Q: What does HSEsol give for HfPt2Ga (space group P63/mmc)?
A: The theoretical VBM–CBM gap is 0.0 eV.

Q: What does rVV10 give for Bi3 F4 Se4 Y1 (space group No. 156)?
A: The theoretical VBM–CBM gap is 1.6 eV.

Experiment gives unstrained CuAlS2 (chalcopyrite, I-42d) a band gap of 3.49 eV (direct).
Q: What does HISS give for chalcopyrite CuAlS2 (biaxial ε_∥ = -1.5%, (110) plane)?
A: The theoretical VBM–CBM gap is 3.6 eV.

Task: estimate the r²SCAN+D3(BJ) result for Ge3 S4 Se2 (space group No. 156).
Answer: theoretical VBM–CBM gap 0.2 eV

Q: What does revPBE0 give for tetragonal BaO2 (space group No. 139) (+1.5% strain along [001], no Poisson relaxation)?
A: The theoretical VBM–CBM gap is 4.7 eV.

Task: estimate the DFT-r2SCAN result for RbCsY2Se4 (space group P-6m2).
Answer: theoretical VBM–CBM gap 2.3 eV

Q: What does rVV10 give for O8 Ti1 W2 (space group No. 12)?
A: The theoretical VBM–CBM gap is 2.3 eV.

Task: estimate the DFT-r2SCAN result for CdGa4P4Se (space group R3m) (on the lattice of CdAl4P4Se).
Answer: theoretical VBM–CBM gap 1.6 eV